crystal; symmetry; system; method; result
rhombohedral Co3Zn; #166; (11-20)-oriented surface, t_film = 5.0 Å; HSE06; "electronic DOS in a window of about ±0.2 eV centered on the Fermi energy 0.208 states/eV per atom; DOS spin polarization near E_F 32.78 %; maximum local spin moment 2.229 Bohr magnetons"
AgCuAl3; P-3m1; -; PBEsol; electronic DOS in a window of about ±0.2 eV centered on the Fermi energy 0.277 states/eV per atom
orthorhombic TiTa2Mo; #71; (010)-oriented surface, t_film = 4.6 Å; LDA (VWN); electronic DOS in a window of about ±0.2 eV centered on the Fermi energy 1.576 states/eV per atom
Cu3Au-type PdCu3; -; -; optB86b-vdW; "electronic DOS in a window of about ±0.2 eV centered on the Fermi energy 0.384 states/eV per atom; mean magnitude of the group velocity on the Fermi surface 6.897 10⁵ m/s"
orthorhombic Fe5As; #65; -; LDA; "electronic DOS in a window of about ±0.2 eV centered on the Fermi energy 0.888 states/eV per atom; DOS spin polarization near E_F 10.74 %; maximum local spin moment 2.309 Bohr magnetons"
tetragonal Sc5Pt4Ga; #123; (110)-oriented surface, t_film = 9.3 Å; SG4; electronic DOS in a window of about ±0.2 eV centered on the Fermi energy 0.484 states/eV per atom
Fe2CoPt3; -; (010) thin film, ~11 Å thick ({110} of the parent tetragonal lattice), outermost Fe replaced by Mn; HSE06; "electronic DOS in a window of about ±0.2 eV centered on the Fermi energy 0.355 states/eV per atom; DOS spin polarization near E_F -33.06 %; maximum local spin moment 4.443 Bohr magnetons"
MnCuGa; P-6m2; (11-20) surface, 6.1 Å film; r²SCAN; "electronic DOS in a window of about ±0.2 eV centered on the Fermi energy 0.457 states/eV per atom; DOS spin polarization near E_F -38.37 %; maximum local spin moment 3.847 Bohr magnetons"